Relaxed structures from a DFT study of C on Si's site near the interface of SiO2 on the polar faces of 4H-SiC (model 3)

They can include metastable forms and reference structures, such as a clean host or a free molecule. Learned potentials proposed many of the starting structures, and made any amorphous part.

A periodic cell (C183H16O124Si237), relaxed in HSE06:
560
Lattice="10.6704 11.089 0 -11.524 11.089 0 -0.2774 0.1456 26.3739" pbc="T T T"
C 4.124 4.503 0.611
C 3.271 7.495 0.596
C 3.681 15.579 0.624
C 2.847 18.565 0.59
C 1.955 2.185 0.748
C -0.971 3.017 0.735
C 1.153 5.225 0.75
C -5.591 9.639 0.687
C 5.504 9.657 0.686
C -3.496 11.876 0.684
C 7.604 11.885 0.674
C -6.496 12.616 0.704
C 4.596 12.618 0.719
C -1.397 14.102 0.743
C -4.387 14.857 0.679
C 6.695 14.853 0.694
C 0.035 0.056 0.751
C -1.805 5.97 0.794
C -4.791 6.706 0.775
C 6.311 6.718 0.766
C 0.331 8.176 0.8
C -2.587 8.981 0.82
C 8.51 8.98 0.825
C -8.687 10.411 0.833
C 2.406 10.417 0.842
C -0.393 11.146 0.76
C 1.526 13.274 0.765
C 0.721 16.31 0.759
C -2.231 17.059 0.804
C -0.096 19.262 0.8
Si -7.812 13.844 1.236
Si 0.724 3.501 1.34
Si -2.256 4.245 1.326
Si 2.864 5.747 1.268
Si -6.091 7.937 1.312
Si 5.01 7.95 1.304
Si -6.912 10.884 1.283
Si 4.181 10.89 1.296
Si -1.757 12.354 1.286
Si 9.343 12.357 1.281
Si -4.789 13.119 1.313
Si 6.305 13.117 1.323
Si 3.281 13.84 1.258
Si -2.677 15.334 1.331
Si -5.674 16.076 1.306
Si 5.41 16.07 1.319
Si 2.432 16.827 1.278
Si -0.108 6.459 1.372
Si -3.074 7.205 1.353
Si 2.025 8.665 1.382
Si -0.871 9.448 1.415
Si -3.925 10.181 1.375
Si 7.174 10.189 1.37
Si 0.295 14.588 1.353
Si -0.536 17.547 1.379
Si -3.497 18.297 1.359
Si 1.602 19.746 1.373
Si -1.297 20.537 1.414
Si -9.9 11.635 1.622
Si 1.193 11.636 1.634
C 0.744 3.5 3.23
C -2.247 4.238 3.219
C 2.883 5.734 3.177
C -3.085 7.217 3.236
C -6.092 7.94 3.205
C 5.008 7.946 3.2
C -3.934 10.162 3.245
C 7.165 10.165 3.242
C -6.931 10.888 3.197
C 4.165 10.89 3.208
C -1.798 12.366 3.207
C 9.3 12.366 3.203
C -4.799 13.112 3.2
C 6.298 13.111 3.209
C -7.804 13.852 3.162
C 3.292 13.85 3.18
C 0.317 14.589 3.242
C -2.672 15.327 3.223
C -5.665 16.072 3.194
C 5.426 16.069 3.206
C 2.454 16.82 3.187
C -3.51 18.307 3.24
C -0.101 6.461 3.253
C 2.037 8.669 3.266
C -0.923 9.428 3.289
C -0.527 17.55 3.26
C 1.612 19.755 3.26
C -1.349 20.517 3.289
C -9.912 11.633 3.411
C 1.184 11.634 3.423
Si 2.456 4.004 3.822
Si -3.525 5.476 3.841
Si 4.583 6.219 3.828
Si -5.226 11.388 3.846
Si -3.088 13.6 3.84
Si 8.01 13.599 3.84
Si -6.089 14.347 3.815
Si 5.007 14.344 3.829
Si 2.028 15.091 3.838
Si -3.949 16.566 3.84
Si 4.152 17.305 3.839
Si 0.309 1.794 3.904
Si -0.536 4.738 3.859
Si 1.607 6.946 3.869
Si -1.375 7.698 3.88
Si -4.378 8.432 3.852
Si 6.721 8.435 3.851
Si -7.357 9.17 3.862
Si 3.74 9.171 3.865
Si -2.221 10.654 3.877
Si 8.877 10.655 3.876
Si 5.872 11.387 3.853
Si -8.181 12.138 3.881
Si 2.914 12.138 3.896
Si -0.12 12.884 3.914
Si -0.962 15.827 3.867
Si 1.181 18.034 3.875
Si -1.8 18.787 3.884
Si 0.34 20.975 3.944
Si 0.764 9.887 3.951
C 2.461 4.002 5.722
C -0.528 4.741 5.75
C -3.521 5.476 5.737
C 4.586 6.219 5.722
C -4.378 8.429 5.744
C 6.72 8.43 5.744
C -5.225 11.384 5.738
C 5.873 11.383 5.745
C -3.089 13.602 5.737
C 8.009 13.602 5.737
C -6.082 14.347 5.712
C 5.015 14.344 5.726
C 2.034 15.09 5.739
C -3.946 16.566 5.733
C 4.158 17.306 5.734
C 0.319 1.788 5.782
C 1.609 6.953 5.758
C -1.381 7.698 5.768
C -7.359 9.174 5.756
C 3.738 9.175 5.758
C 0.759 9.902 5.822
C -2.231 10.649 5.766
C 8.868 10.649 5.767
C -8.196 12.134 5.764
C 2.901 12.135 5.779
C -0.109 12.878 5.792
C -0.953 15.83 5.759
C 1.184 18.041 5.766
C -1.805 18.786 5.772
C 0.333 20.989 5.815
Si -4.803 13.113 6.346
Si -5.658 16.075 6.341
Si 0.756 3.515 6.374
Si -2.233 4.243 6.357
Si 2.887 5.723 6.363
Si -0.098 6.467 6.381
Si -3.091 7.201 6.367
Si -6.085 7.937 6.372
Si 5.013 7.937 6.37
Si 2.04 8.669 6.409
Si -0.956 9.416 6.412
Si 7.156 10.149 6.374
Si -3.943 10.15 6.37
Si -6.927 10.895 6.379
Si 4.172 10.894 6.386
Si -9.914 11.641 6.396
Si 1.182 11.643 6.407
Si -1.814 12.375 6.386
Si 9.286 12.375 6.384
Si 6.298 13.111 6.353
Si -7.783 13.864 6.355
Si 3.314 13.863 6.374
Si 0.33 14.604 6.389
Si -2.661 15.333 6.357
Si 5.439 16.073 6.352
Si 2.46 16.81 6.379
Si -0.523 17.555 6.391
Si -3.517 18.291 6.367
Si 1.614 19.758 6.409
Si -1.381 20.505 6.412
C -2.221 4.247 8.24
C 2.882 5.725 8.247
C -3.083 7.204 8.249
C -4.806 13.109 8.227
C 6.297 13.106 8.235
C -7.791 13.863 8.23
C -2.652 15.338 8.237
C -5.659 16.076 8.223
C 5.438 16.074 8.237
C -3.509 18.293 8.249
C 0.762 3.515 8.258
C -0.092 6.478 8.267
C -6.088 7.934 8.258
C 5.009 7.932 8.257
C 2.036 8.674 8.296
C -0.954 9.421 8.3
C -3.941 10.142 8.256
C 7.158 10.14 8.261
C -6.935 10.893 8.259
C 4.164 10.891 8.266
C -9.92 11.641 8.287
C 1.177 11.644 8.299
C -1.811 12.37 8.26
C 9.292 12.37 8.26
C 3.308 13.861 8.254
C 0.335 14.603 8.277
C 2.457 16.813 8.268
C -0.516 17.565 8.28
C 1.608 19.763 8.297
C -1.378 20.508 8.302
Si -3.937 3.752 8.835
Si -4.369 14.843 8.827
Si 2.041 2.282 8.894
Si -0.941 3.003 8.874
Si 4.153 4.49 8.862
Si 1.18 5.242 8.89
Si -1.795 5.981 8.876
Si -4.788 6.713 8.865
Si 6.309 6.712 8.861
Si 3.305 7.432 8.916
Si 0.328 8.196 8.939
Si -2.655 8.917 8.917
Si -5.653 9.658 8.879
Si 5.445 9.654 8.886
Si -8.64 10.402 8.909
Si 2.458 10.402 8.913
Si -0.537 11.148 8.93
Si 10.564 11.146 8.927
Si -3.52 11.874 8.861
Si 7.586 11.87 8.867
Si -6.525 12.63 8.861
Si 4.58 12.625 8.873
Si 1.615 13.371 8.92
Si -1.378 14.093 8.874
Si 3.728 15.578 8.889
Si 0.755 16.328 8.914
Si -2.224 17.068 8.88
Si 2.88 18.528 8.923
Si -0.096 19.285 8.946
Si -3.079 20.004 8.921
C -3.926 3.754 10.697
C 4.145 4.491 10.742
C -4.779 6.718 10.74
C -3.533 11.865 10.734
C 7.586 11.857 10.741
C -6.544 12.635 10.745
C -4.365 14.846 10.689
C -5.207 17.804 10.735
C -0.112 0.065 10.836
C -0.928 2.994 10.76
C 1.173 5.248 10.777
C -1.775 5.986 10.76
C 3.293 7.419 10.827
C -2.644 8.908 10.828
C 5.441 9.643 10.77
C -5.657 9.653 10.76
C -8.643 10.408 10.801
C 2.454 10.405 10.802
C -0.546 11.158 10.839
C 4.572 12.624 10.754
C -9.48 13.376 10.788
C 1.62 13.378 10.827
C -1.378 14.083 10.752
C 3.722 15.579 10.781
C 0.75 16.332 10.812
C -2.206 17.073 10.763
C 2.87 18.525 10.832
C -3.067 19.993 10.833
C 0.333 8.211 10.855
C -0.09 19.3 10.866
Si -2.204 4.247 11.3
Si -5.217 4.987 11.298
Si -4.82 13.119 11.275
Si 6.301 13.109 11.281
Si -2.648 15.337 11.304
Si -5.657 16.075 11.284
Si 0.773 3.529 11.389
Si -3.072 7.161 11.427
Si -6.075 7.923 11.383
Si 5.015 7.907 11.385
Si -3.948 10.142 11.38
Si 7.154 10.133 11.388
Si -6.927 10.901 11.373
Si 4.17 10.89 11.384
Si 1.178 11.648 11.432
Si -9.916 11.654 11.418
Si -1.867 12.386 11.424
Si 9.253 12.385 11.433
Si -7.788 13.89 11.438
Si 0.311 14.605 11.408
Si -3.503 18.247 11.43
Si 2.865 5.674 11.452
Si -0.081 6.481 11.454
Si -9.048 8.704 11.491
Si 2.049 8.693 11.473
Si -0.95 9.44 11.508
Si 3.338 13.869 11.467
Si 2.446 16.793 11.474
Si -0.513 17.568 11.461
Si -1.373 20.529 11.515
C -2.139 4.25 13.116
C -5.222 4.994 13.112
C -4.863 13.109 13.086
C 6.304 13.085 13.09
C -2.628 15.348 13.127
C -5.675 16.084 13.095
C -6.914 10.921 13.247
C 0.9 3.575 13.283
C -3.063 7.111 13.349
C 4.995 7.846 13.258
C -6.071 7.895 13.255
C -3.963 10.119 13.252
C 7.138 10.103 13.263
C 4.188 10.883 13.263
C -9.915 11.69 13.3
C 1.177 11.676 13.314
C -1.936 12.402 13.349
C 0.279 14.611 13.286
C 2.816 5.493 13.411
C -0.049 6.497 13.386
C -9.017 8.74 13.431
C 2.087 8.699 13.389
C 9.223 12.416 13.37
C 3.376 13.876 13.444
C -7.896 13.997 13.417
C 2.442 16.772 13.433
C -0.49 17.582 13.38
C -3.502 18.197 13.353
C -0.943 9.466 13.466
C -1.365 20.558 13.478
Si 0.303 1.847 13.825
Si -2.793 2.663 13.849
Si 6.719 8.33 13.839
Si -4.355 8.357 13.828
Si -5.209 11.437 13.762
Si 5.896 11.42 13.766
Si -0.199 12.887 13.832
Si -3.282 13.76 13.849
C 2.384 3.921 13.866
Si -0.519 4.76 13.873
Si -3.528 5.266 13.859
Si -6.455 6.146 13.853
Si 4.582 6.076 13.851
Si 3.847 9.154 13.941
Si 2.934 12.115 13.908
Si -8.182 12.171 13.875
Si -5.943 14.429 13.882
Si 5.238 14.397 13.878
Si -1.017 15.853 13.881
Si -4.003 16.361 13.861
Si 1.685 6.951 14.008
Si -1.379 7.69 14.003
Si -7.242 9.19 13.951
Si 0.813 9.98 14.05
Si -2.324 10.667 13.987
Si 8.785 10.668 13.998
Si 1.963 15.005 14.033
Si 1.225 18.098 14.032
Si -1.814 18.778 14.007
Si -10.287 10.023 14.067
C -3.912 3.739 15.083
C -4.4 14.841 15.087
O 2.219 3.794 15.321
O 0.195 2.024 15.435
O 6.014 11.631 15.382
O -5.057 11.656 15.375
O -0.343 12.957 15.443
O -0.928 4.783 15.486
O -6.235 5.934 15.463
O 4.8 5.884 15.46
H -1.406 7.662 15.483
O -4.385 8.249 15.452
O 6.675 8.2 15.462
O -8.021 11.919 15.478
O 2.993 11.937 15.53
O -1.32 15.922 15.512
H -1.837 18.747 15.488
O 1.983 7.274 15.605
O -6.856 9.159 15.579
O 4.228 9.166 15.565
O -2.633 10.674 15.622
O 8.45 10.668 15.629
O 1.029 10.232 15.695
O -10.083 10.348 15.704
O 1.621 14.721 15.662
O 1.339 18.306 15.669
H -3.896 3.74 16.167
H -4.389 14.84 16.171
Si 1.256 2.853 16.328
Si -3.978 11.101 16.44
Si 7.092 11.069 16.443
Si -5.539 8.745 16.471
Si 5.516 8.71 16.471
Si 0.584 13.735 16.505
Si 1.973 11.254 16.58
Si -9.082 11.352 16.554
Si -0.506 4.993 17.029
Si 4.608 6.002 17.048
Si -1.007 15.975 17.094
Si 4.286 17.135 17.057
O 0.395 6.282 17.2
Si 1.866 6.851 17.164
O -9.61 12.756 17.198
Si 1.436 17.855 17.22
O -4.791 9.947 17.258
O 6.288 9.904 17.256
O 1.269 12.53 17.318
O 0.437 3.736 17.405
O 3.064 5.815 17.465
O -5.882 7.532 17.482
O 5.102 7.501 17.464
O -3.599 12.274 17.464
O 7.459 12.252 17.459
O -0.419 14.522 17.499
O 0.166 16.965 17.488
O 2.751 16.974 17.471
O 2.72 10.536 17.807
O -8.428 10.603 17.812
O -6.105 15.927 17.792
O 5.075 15.948 17.794
O -2.193 16.584 18.02
O -1.672 5.367 18.091
O 1.883 7.85 18.438
O 1.4 18.945 18.413
Si 7.16 12.728 18.948
Si -3.926 12.762 18.946
O 6.601 14.241 18.989
O -4.516 14.263 18.957
Si -5.827 15.178 19.19
Si 5.304 15.183 19.196
O -0.547 7.611 19.437
Si -8.533 10.546 19.424
Si 2.586 10.531 19.42
Si -1.897 17.359 19.44
O -1.009 18.732 19.428
Si -1.437 6.238 19.469
O -7.066 14.249 19.649
O 4.044 14.268 19.64
Si 0.94 8.213 19.721
O -4.993 11.779 19.679
O 6.085 11.754 19.681
Si 0.488 19.303 19.717
O -9.944 9.824 19.838
O 1.163 9.827 19.827
O 8.56 12.646 19.759
O -2.541 12.729 19.785
O -2.91 6.68 19.942
O -7.27 9.63 19.893
O 3.833 9.615 19.925
O -3.347 17.771 20
O -8.488 12.029 20.087
O 2.644 12.027 20.056
O -5.082 5.212 20.325
O -5.537 16.3 20.311
O -1.113 16.261 20.352
O -0.678 5.201 20.463
O -5.215 7.868 20.463
O 5.882 7.858 20.514
Si -4.303 6.563 20.742
Si -7.689 13.261 20.779
Si 3.421 13.267 20.762
Si -4.749 17.627 20.777
Si -6.316 8.932 20.999
Si 4.782 8.926 21.039
O 1.385 7.637 21.177
O 0.947 18.705 21.163
Si -5.246 11.686 21.287
Si 5.847 11.68 21.293
Si 8.637 12.713 21.364
Si -2.486 12.802 21.392
O -5.504 10.148 21.716
O 5.586 10.151 21.747
O -6.508 12.608 21.673
O 4.599 12.624 21.671
O -1.613 3.1 21.797
O -8.596 14.139 21.779
O 2.496 14.129 21.76
O -2.128 14.299 21.837
Si -1.17 15.594 21.819
Si -0.738 4.44 21.881
O -7.269 8.119 22.01
O 9.68 11.655 21.982
O -1.41 11.781 22.018
O -3.932 12.332 21.976
O 7.177 12.311 21.963
O 2.784 5.7 22.115
O 3.83 8.121 22.055
O 2.374 16.775 22.087
O -3.943 6.423 22.315
Si 2.48 7.28 22.312
Si 2.061 18.355 22.284
O 0.266 15.226 22.426
O -4.413 17.425 22.352
O 0.705 4.127 22.5
Si 1.865 15.336 22.622
Si 2.306 4.252 22.652
O -1.861 16.681 22.775
O -1.511 5.397 22.901
O 8.803 9.559 23.281
O -2.355 9.678 23.281
Si -2.875 6.01 23.441
Si 9.508 11.008 23.445
Si -3.272 17.047 23.423
Si -1.602 11.099 23.462
O 2.025 7.616 23.867
O 1.627 18.668 23.851
O -11.22 11.045 24.118
O -0.133 11.065 24.129
O 2.731 4.192 24.227
O -2.371 7.303 24.247
O 2.251 15.276 24.209
O -2.944 18.315 24.346
Si -3.008 8.747 24.43
O 8.575 11.847 24.448
Si -3.465 19.809 24.444
O -3.517 5.056 24.545
O 6.451 8.694 24.522
O -2.503 11.96 24.482
O -3.703 15.908 24.456
O -4.609 8.587 24.557
O -6.222 15.281 24.613
O -7.101 9.067 24.69
O 3.957 9.136 24.702
O -5.112 11.059 24.675
O 5.911 11.176 24.698
O -4.473 13.48 24.69
O 6.841 13.581 24.67
O 4.791 15.088 24.655
O 4.074 6.428 24.773
O 3.667 17.448 24.773
Si 3.929 4.846 25.122
Si -7.903 7.695 25.052
Si 3.17 7.754 25.062
Si 3.467 15.869 25.126
Si -5.688 9.64 25.21
Si 5.373 9.722 25.204
Si -3.944 12.07 25.208
Si 7.167 12.104 25.193
Si -4.761 14.956 25.199
Si 6.298 14.973 25.221
Si -10.702 11.487 25.571
Si 0.393 11.496 25.583
O 1.362 1.968 25.724
O 0.939 13.062 25.739
O -2.535 9.419 25.812
O 8.564 9.389 25.815
O -9.354 10.556 25.799
O 1.737 10.56 25.809
H -1.216 3.184 26.012
H 0.821 5.363 26.026
H 6.055 6.869 26.046
H -6.763 12.743 25.98
H 4.32 12.748 25.995
H -1.638 14.273 26.02
H 0.391 16.446 26.035
H -2.052 6.135 26.079
H -5.049 6.845 26.056
H 0.055 8.335 26.077
H -2.479 17.223 26.089
H -0.378 19.417 26.077
